First-principles data

Q: What does binary-encounter-Bethe (BEB) theory on Hartree-Fock orbitals with an ωB97M-V threshold give for gaseous SiMe3(OEt) (name: ethoxytrimethylsilane) (remark: not checked against measurements)?
A: The total electron-impact ionization cross section at 10 eV is 0.0372 Å², the total electron-impact ionization cross section at 12 eV is 0.336 Å², the total electron-impact ionization cross section at 15 eV is 1.50 Å², the total electron-impact ionization cross section at 20 eV is 5.61 Å², the total electron-impact ionization cross section at 30 eV is 11.8 Å² and the total electron-impact ionization cross section at 50 eV is 17.1 Å².

Q: What does binary-encounter-Bethe (BEB) theory on Hartree-Fock orbitals with an ωB97M-V threshold give for gaseous WH3 (name: tungsten trihydride) (remark: not checked against measurements; Hartree-Fock's electronic state may differ from DFT's)?
A: The total electron-impact ionization cross section at 10 eV is 0.123 Å², the total electron-impact ionization cross section at 12 eV is 0.451 Å², the total electron-impact ionization cross section at 15 eV is 1.74 Å², the total electron-impact ionization cross section at 20 eV is 3.65 Å², the total electron-impact ionization cross section at 30 eV is 5.75 Å² and the total electron-impact ionization cross section at 50 eV is 6.95 Å².

Q: What does binary-encounter-Bethe (BEB) theory on Hartree-Fock orbitals with an ωB97M-V threshold give for gaseous InH3(NHMe2) (name: (dimethylamine)trihydridoindium) (remark: not checked against measurements)?
A: The total electron-impact ionization cross section at 10 eV is 0.171 Å², the total electron-impact ionization cross section at 12 eV is 1.01 Å², the total electron-impact ionization cross section at 15 eV is 2.38 Å², the total electron-impact ionization cross section at 20 eV is 5.11 Å², the total electron-impact ionization cross section at 30 eV is 9.09 Å² and the total electron-impact ionization cross section at 50 eV is 12.5 Å².

Q: What does binary-encounter-Bethe (BEB) theory on Hartree-Fock orbitals with an ωB97M-V threshold give for gaseous AsH2(OSiMe3) (name: (trimethylsiloxy)arsine) (remark: not checked against measurements)?
A: The total electron-impact ionization cross section at 10 eV is 0.0427 Å², the total electron-impact ionization cross section at 12 eV is 0.513 Å², the total electron-impact ionization cross section at 15 eV is 1.92 Å², the total electron-impact ionization cross section at 20 eV is 5.94 Å², the total electron-impact ionization cross section at 30 eV is 11.7 Å² and the total electron-impact ionization cross section at 50 eV is 16.3 Å².

Q: What does binary-encounter-Bethe (BEB) theory on Hartree-Fock orbitals with an ωB97M-V threshold give for gaseous ZrCl3(NHtBu) (name: (tert-butylamido)trichlorozirconium) (remark: not checked against measurements; Hartree-Fock's electronic state may differ from DFT's)?
A: The total electron-impact ionization cross section at 10 eV is 0.0771 Å², the total electron-impact ionization cross section at 12 eV is 0.351 Å², the total electron-impact ionization cross section at 15 eV is 2.27 Å², the total electron-impact ionization cross section at 20 eV is 8.03 Å², the total electron-impact ionization cross section at 30 eV is 16.2 Å² and the total electron-impact ionization cross section at 50 eV is 23.0 Å².

Q: What does binary-encounter-Bethe (BEB) theory on Hartree-Fock orbitals with an ωB97M-V threshold give for gaseous CH2C≡CH (name: propargyl radical) (remark: not checked against measurements)?
A: The total electron-impact ionization cross section at 10 eV is 0.134 Å², the total electron-impact ionization cross section at 12 eV is 0.476 Å², the total electron-impact ionization cross section at 15 eV is 1.26 Å², the total electron-impact ionization cross section at 20 eV is 2.55 Å², the total electron-impact ionization cross section at 30 eV is 4.60 Å² and the total electron-impact ionization cross section at 50 eV is 6.31 Å².

Q: What does binary-encounter-Bethe (BEB) theory on Hartree-Fock orbitals with an ωB97M-V threshold give for gaseous Zn(CH2tBu)Cl (name: chloro(neopentyl)zinc) (remark: not checked against measurements)?
A: The total electron-impact ionization cross section at 10 eV is 0.00410 Å², the total electron-impact ionization cross section at 12 eV is 0.305 Å², the total electron-impact ionization cross section at 15 eV is 2.00 Å², the total electron-impact ionization cross section at 20 eV is 6.13 Å², the total electron-impact ionization cross section at 30 eV is 12.2 Å² and the total electron-impact ionization cross section at 50 eV is 17.4 Å².

Task: estimate the binary-encounter-Bethe (BEB) theory on Hartree-Fock orbitals with an ωB97M-V threshold result for gaseous AsH2(NMe2) (name: (dimethylamino)arsine) (remark: not checked against measurements).
Answer: total electron-impact ionization cross section at 10 eV 0.248 Å², total electron-impact ionization cross section at 12 eV 0.943 Å², total electron-impact ionization cross section at 15 eV 2.19 Å², total electron-impact ionization cross section at 20 eV 4.90 Å², total electron-impact ionization cross section at 30 eV 8.82 Å² and total electron-impact ionization cross section at 50 eV 11.9 Å²

Q: What does binary-encounter-Bethe (BEB) theory on Hartree-Fock orbitals with an ωB97M-V threshold give for gaseous WO(OMe) (name: methoxooxotungsten) (remark: not checked against measurements; Hartree-Fock's electronic state may differ from DFT's)?
A: The total electron-impact ionization cross section at 10 eV is 0.160 Å², the total electron-impact ionization cross section at 12 eV is 0.511 Å², the total electron-impact ionization cross section at 15 eV is 1.47 Å², the total electron-impact ionization cross section at 20 eV is 3.52 Å², the total electron-impact ionization cross section at 30 eV is 6.60 Å² and the total electron-impact ionization cross section at 50 eV is 9.26 Å².

Task: estimate the binary-encounter-Bethe (BEB) theory on Hartree-Fock orbitals with an ωB97M-V threshold result for gaseous Ru(CO)4(PF3) (name: tetracarbonyl(trifluorophosphine)ruthenium) (remark: not checked against measurements; Hartree-Fock's electronic state may differ from DFT's).
Answer: total electron-impact ionization cross section at 10 eV 0.239 Å², total electron-impact ionization cross section at 12 eV 0.735 Å², total electron-impact ionization cross section at 15 eV 1.69 Å², total electron-impact ionization cross section at 20 eV 3.80 Å², total electron-impact ionization cross section at 30 eV 9.66 Å² and total electron-impact ionization cross section at 50 eV 15.9 Å²

Q: What does binary-encounter-Bethe (BEB) theory on Hartree-Fock orbitals with an ωB97M-V threshold give for gaseous Zr(CH2SiMe3)Cl3 (name: trichloro(trimethylsilylmethyl)zirconium) (remark: not checked against measurements; Hartree-Fock's electronic state may differ from DFT's)?
A: The total electron-impact ionization cross section at 10 eV is 0.0393 Å², the total electron-impact ionization cross section at 12 eV is 0.341 Å², the total electron-impact ionization cross section at 15 eV is 2.59 Å², the total electron-impact ionization cross section at 20 eV is 9.20 Å², the total electron-impact ionization cross section at 30 eV is 18.1 Å² and the total electron-impact ionization cross section at 50 eV is 25.2 Å².

Task: estimate the binary-encounter-Bethe (BEB) theory on Hartree-Fock orbitals with an ωB97M-V threshold result for gaseous PdH(acac) (name: (acetylacetonato)hydridopalladium) (remark: not checked against measurements; Hartree-Fock's electronic state may differ from DFT's).
Answer: total electron-impact ionization cross section at 10 eV 0.269 Å², total electron-impact ionization cross section at 12 eV 0.757 Å², total electron-impact ionization cross section at 15 eV 2.12 Å², total electron-impact ionization cross section at 20 eV 5.80 Å², total electron-impact ionization cross section at 30 eV 11.7 Å² and total electron-impact ionization cross section at 50 eV 17.2 Å²